Calculated properties

At the PBEsol level, Ru3Cu in Pmm2, no. 25 shows a lowest optical phonon frequency at Γ (imaginary shown as negative) of 129.9 cm-1. At the PBEsol level, Cd2GeSe4 in I-42m, no. 121 shows a lowest optical phonon frequency at Γ (imaginary shown as negative) of 52.15 cm-1. According to PBEsol, cubic barium titanate (under +4.5% shear between [001] and [110]) (remark: doubtful) has a lowest optical phonon frequency at Γ (imaginary shown as negative) of -191.0 cm-1. According to PBEsol, CeY2In3 in P4/mmm has a lowest optical phonon frequency at Γ (imaginary shown as negative) of 61.74 cm-1. At the PET-MAD-S 1.6 (machine-learned potential) level, SiGe in P-6m2 (+0.75% biaxial strain in the (10-10) plane) shows a lowest optical phonon frequency at Γ (imaginary shown as negative) of 65.75 cm-1. According to MACE-MPA-0 (machine-learned potential), TiMo2CrN4 in P3m1 has a lowest optical phonon frequency at Γ (imaginary shown as negative) of 100.0 cm-1. According to MACE-MPA-0 (machine-learned potential), Sr4Bi2Se in I4/mmm, no. 139 has a lowest optical phonon frequency at Γ (imaginary shown as negative) of 12.70 cm-1. According to PET-MAD-S 1.6 (machine-learned potential), Hf2Ti2MoIr3 in I-4m2 has a lowest optical phonon frequency at Γ (imaginary shown as negative) of 73.37 cm-1.